Calculations on Si8BAs (space group #1) (compare: mixture) with RPBE yield a V0 (RPBE) of 19.17 Å^3/atom and an energy of formation E_f at the RPBE level of 0.012 eV per atom.
Calculations on Zr3Cu3Sb4 (space group #220) (compare: mixture) with RPBE yield a V0 (RPBE) of 20.60 Å^3/atom, an energy of formation E_f at the RPBE level of -0.241 eV per atom and a maximum local magnetic moment (RPBE) of 0.00 μ_B.